ωB97X-D3(BJ) run on gaseous CH2=CF, name: 1-fluorovinyl radical finished: Hirshfeld charge on F = -0.04 e, Hirshfeld atomic charge of the C with no bonds to H = 0.04 e, Hirshfeld group charge of CH2 = 0.00 e, spin population (Hirshfeld) of the fluorine atom = 0.14, Hirshfeld-integrated spin density on the C atom without attached H = 0.78, CH2 group Hirshfeld spin population = 0.08
ωB97X-D3(BJ) run on gaseous FCN⁺, doublet, cation of: cyanogen fluoride finished: Hirshfeld charge on F = 0.25 e, Hirshfeld charge on C = 0.55 e, Hirshfeld charge on N = 0.20 e, spin population (Hirshfeld) of the fluorine atom = 0.10, spin population (Hirshfeld) of the carbon atom = 0.27, spin population (Hirshfeld) of the nitrogen atom = 0.63
ωB97X-D3(BJ) run on gaseous CH2FCH2⁻, singlet, in loosely held pieces, anion of: 2-fluoroethyl radical finished: Hirshfeld charge on F = -0.76 e